First-principles data

- BaRh2P2 (#139), Ir substituting for Rh, 1 out of 10: LDA (remark: doubtful: it includes the strain energy of another functional's geometry) energy of substitution 0.31 eV
- ordered Zr0.5Ti0.5N (#99), C substituting for N (site 3 of 6), 1 out of 24: PET-OMat-S (machine-learned potential) energy of substitution 1.76 eV